* Na₃Ba₂SrP₃ (Amm2): r2SCAN+SOC enthalpy of mixing ΔH_mix from the P6̄2m end members NaSrP and NaBaP 2.948 meV per atom